Simulation summary

Calculations on the (110) surface of Mn4FePtNi4 in P4/m (9.4 Å film) with HSE06 (remark: doubtful: it includes the strain energy of another functional's geometry) yield a surface energy of 1.7 J/m^2.
With r2SCAN, we obtain for the (110) surface of Sr3MgIn2 in P4/mmm (5.7 Å film) a calculated electronic band gap of 0.0 eV.
Calculations on the (10-10) surface plane of Ni6Cu3Sn2Sb in P-3m1 (d_slab = 7.2 Å) with optPBE-vdW (remark: doubtful) yield a DOS within ~0.2 eV of EF of 0.708 states/eV per atom.
With PBEsol, we obtain for the (001) surface plane of Ti8ZnSb2 in C2/m (d_slab = 12.7 Å) a surface energy of 1.6 J/m^2.
Calculations on the (11-20) surface plane of CaAg2S2 in P-3m1 (d_slab = 8.3 Å) with HISS yield a VBM depth below vacuum of 5.5 eV.
Calculations on the (100) surface plane of LiLaSn2 in Cmcm (d_slab = 11.3 Å) with PBEsol yield a DOS within ~0.2 eV of EF of 0.444 states/eV per atom.
With PBEsol+DMFT, we obtain for TiMoAl4 in Imma a maximum dynamically screened moment of a d shell in the paramagnetic state of 0.329 Bohr magnetons, a largest equal-time local magnetic moment of any d shell of 1.748 Bohr magnetons and a quasiparticle mass enhancement 1/Z of 1.284.
With HISS, we obtain for the (010) surface plane of Sc2GaAlN4 in C2/m (d_slab = 4.6 Å) a calculated electronic band gap of 1.9 eV.
With LDA, we obtain for the neutral Re self-interstitial (Re_i) in Mo3ReS4Se4 in Imm2 (24 atoms per supercell) (remark: doubtful: the cells may differ in a second way, such as a distortion that only some of them made, so their differences needn't come from the stated change) a DOS within ~0.4 eV of EF of 0.203 states/eV per atom.
Calculations on the (110) surface plane of CaMgAu2 in P4/mmm (d_slab = 4.8 Å) with HISS+SOC (remark: doubtful) yield a DOS within ~0.2 eV of EF of 0.533 states/eV per atom.
Calculations on a neutral Ga-on-Al antisite (GaAl) in Ti3Ir2CuGaAl2 in Amm2 (27 atoms per supercell) with HSE06 yield a DOS within ~0.4 eV of EF of 0.345 states/eV per atom.
With PBEsol+DMFT, we obtain for Mn2Pd4SnSb in R-3m a maximum dynamically screened moment of a d shell in the paramagnetic state of 3.964 Bohr magnetons and a largest equal-time local magnetic moment of any d shell of 4.040 Bohr magnetons.
Calculations on substitutional As on the S site (AsS) in 2H-SnS2 (1 in every 18 substituted) with r²SCAN+D3(BJ) yield a calculated max. energy gap near EF of 1.105 eV and a calculated energy separation between the highest filled and lowest empty states of 0.000 eV. In the lab, SnS2 (P-3m1) shows a band gap of 2.1 eV (n-type).
With HLE17, we obtain for InSb3SeSTe4 in Pm a calculated electronic band gap of 0.6 eV.
With PBEsol, we obtain for substitutional Se on the P site (SeP) (next to 2 Al and 2 In) in In4Al2N3P3 in Cm (1 in every 9 substituted) a substitution energy E_sub of -0.7 eV.
Calculations on Al3GaS4F4 in P3m1 with SCAN (remark: doubtful: it includes the strain energy of another functional's geometry) yield a formation energy from the elements of -2.1 eV/atom.
With vdW-DF-C09, we obtain for Ag3Al7 in C2/m a DOS within ~0.2 eV of EF of 0.318 states/eV per atom.
Calculations on substitutional Ga on the B site (GaB) in LaOs2B2 in Fddd (1 in every 12 substituted) with rev-vdW-DF2 yield a DOS within ~0.4 eV of EF of 0.473 states/eV per atom.
Calculations on the (11-20) surface plane of Fe2Co3Pd3 in P3m1 (d_slab = 6.6 Å) with PBEsol yield a DOS within ~0.2 eV of EF of 1.034 states/eV per atom, a degree of spin polarisation around EF of -68.28 % and a maximum site-projected spin moment of 2.997 Bohr magnetons.
With r²SCAN+rVV10, we obtain for substitutional P on the S site (PS) (site 4 of 4) in Zr2CoS4 in Cm (doped with 5% phosphorus) a DOS within ~0.4 eV of EF of 0.223 states/eV per atom, a degree of spin polarisation around EF of -62.82 %, a net spin magnetization integrated over the cell of 6.025 Bohr magnetons and a maximum site-projected spin moment of 1.707 Bohr magnetons.
Calculations on the (11-20) surface of CaZnAsH in R-3m (10.2 Å film) with r2SCAN yield an electron affinity χ of 2.9 eV.
Calculations on the (110) surface plane of ScNbO4 in C2/m (d_slab = 11.1 Å) with r2SCAN yield a VBM depth below vacuum of 7.3 eV.
Calculations on Si substituting for Ga (5-fold site) in La2Pt4NiGa3 in C222 (1 in 9) with r2SCAN yield a unit-cell edge length a of 5.905 Å, a cell parameter along the b axis of 5.879 Å, a c of 10.84 Å, a ⟨d⟩ from the doped site to its 5 NNs of 2.406 Å and a ΔV/V (per-atom volumes) of -0.573 %.
Calculations on the (100) surface plane of La3Ir in Pnma (d_slab = 11.0 Å) with HSE06 yield a calculated electronic band gap of 0.0 eV.
Calculations on the (110) surface plane of Pb2Sn2S3Se in P4mm (d_slab = 11.7 Å) with PBEsol yield a VBM depth below vacuum of 4.2 eV.
With r²SCAN+D4, we obtain for Ba2AgSbO6 in I4/m (remark: doubtful) a hole effective mass mh* harmonically averaged over directions of 2.024 m0.
With HISS, we obtain for the (100) surface of Ti3Ga in Pmmn (9.2 Å film) a calculated electronic band gap of 0.0 eV.
Calculations on a neutral Ti interstitial in Ti2S3 in P-31c (40-atom cell, Ti-rich) with LDA (remark: doubtful: it includes the strain energy of another functional's geometry) yield a formation energy E_f of -1.9 eV.
Calculations on the (11-20) surface plane of SrAu2Ga in P6_3/mmc (d_slab = 11.3 Å) with r2SCAN yield a surface energy of 0.8 J/m^2.
With PBEsol, we obtain for a neutral Mg-on-La antisite (MgLa) in MgLaNO in Pca2_1 (32 atoms per supercell) (remark: doubtful) a net spin magnetization integrated over the cell of 0.078 Bohr magnetons and a maximum site-projected spin moment of 0.115 Bohr magnetons.
With HSE06, we obtain for a neutral V interstitial in MgSc2VO6 in P1 (30-atom cell, from the pure elements) a formation energy E_f of -1.5 eV.
With HSE06, we obtain for Na2Li2NpO5 in Cm (remark: doubtful: it includes the strain energy of another functional's geometry) an alloy formation enthalpy from the I4/m parent compounds Na4NpO5 and Li4NpO5 of 26.39 meV atom⁻¹.